Calculated properties

With PBEsol, we obtain for trigonal Al2GaP2Sb (P3m1) (remark: without LO-TO splitting) an ω_max(Γ) of 411 cm⁻¹.
With MACE-MPA-0 (machine-learned potential), we obtain for In3Al2As3Sb2 (R3m) (+3% biaxial strain in the (10-10) plane) (remark: without LO-TO splitting) an ω_max(Γ) of 307 cm⁻¹.
Calculations on CdSnO3 (P21/m) (-2.25% uniaxial strain along [010]) with PBEsol (remark: without LO-TO splitting) yield an ω_max(Γ) of 657 cm⁻¹.
Calculations on monoclinic OsSbS (P21/c) with PBEsol (remark: without LO-TO splitting) yield an ω_max(Γ) of 444 cm⁻¹.